First-principles data

compound  space group  case  theory  remark  cut-off frequency below which phonon modes account for 50% of the lattice heat conduction [THz]  phonon mean free path at 50% cumulative thermal conductivity [nm]
alpha-alumina  R-3c  tungsten substituting for aluminum, charge +3, no free-carrier scattering, 1e20 defects/cm³, 300 K, relaxation-time approximation  PBEsol (partly with r2SCAN force constants) + T-matrix and Boltzmann transport  the same calculation in r2SCAN missed its lab check on dopants that give free carriers; the defect's scattering is probably a little low  5.0  25
β-silicon carbide  -  tantalum substituting for silicon, charge +1, no free-carrier scattering, 1e20 defects/cm³, 300 K, relaxation-time approximation  PBEsol (partly with r2SCAN force constants) + T-matrix and Boltzmann transport  the same calculation in r2SCAN missed its lab check on dopants that give free carriers; the defect's scattering is probably a little low; from a small supercell, whose images affect the defect strongly  6.1  83